Simulation summary

compound  symmetry  system  functional  remark  result  experiment
Ta4P4Te3Se  C2  -  DFT-LDA  doubtful: it includes the strain energy of another functional's geometry  ΔHf -0.54 eV/atom  -
SnMg2GeAs4  I-4  -  SOGGA11-X  -  calculated E_gap 2.92 eV  -
CdPd6Hf  P4/mmm  -  PET-OMat-S (machine-learned potential)  -  elastic stiffness constant C44 82.46 GPa; Poisson's ratio (Hill) 0.334; polycrystalline longitudinal sound velocity 4.333 km s⁻¹; transverse sound velocity vt of the polycrystalline aggregate 2.162 km s⁻¹; Debye temperature from elastic wave velocities 284.9 K  -
PbNi2Ti  Fm-3m  -  DFT-LDA  -  B0 182 GPa  -
zinc blende boron arsenide  -  -  GGA-PBEsol  -  calculated E_gap 1.08 eV  band gap = 1.82 eV (zincblende)
InCu2BS4  I-4  -  r2SCAN meta-GGA  -  crystallographic density Dx 4.528 g/cm^3; nearest-neighbor distance averaged over all atoms 2.107 Å; lattice parameter a 5.219 Å; c lattice constant 10.26 Å; average of the 4 shortest interatomic distances from the In site 2.465 Å  -
TiHfS4  P-3m1  +2.4% (0001) biaxial strain  r2SCAN0  -  calculated E_gap 2.01 eV  -
ZnCd3Se4  P-4m2  -  Stillinger-Weber (force field)  -  elastic stiffness constant C44 32.76 GPa; Poisson's ratio (Hill) 0.273; polycrystalline longitudinal sound velocity 4.132 km s⁻¹; transverse sound velocity vt of the polycrystalline aggregate 2.309 km s⁻¹; Debye temperature from elastic wave velocities 257.2 K  -
Fe2Sr3O5  Immm  pressurized to 4 GPa  vdW-DF-C09  -  net magnetic moment μ 0.59 Bohr magnetons per atom  -
CdBiS2I  C2/m  -  HSE06 hybrid DFT  -  crystallographic density Dx 6.186 g/cm^3; nearest-neighbor distance averaged over all atoms 2.668 Å; lattice parameter a 13.47 Å; lattice constant b 4.102 Å; c lattice constant 9.965 Å; angle β between the conventional lattice vectors a and c 92.80 degrees  -
PdPtH6  R-3  +1.6% biaxial strain in the (10-10) plane  DFT-LDA  -  density of states within about 0.2 eV of the Fermi energy 0.133 states/eV per atom; E(ε) − E(0) 0.292 meV per atom; direction-averaged in-plane stress σip (positive for tension) 1.159 GPa  -
Ni2AuGa  Fm-3m  -  HSE06 hybrid DFT  -  calculated E_gap 0.00 eV  -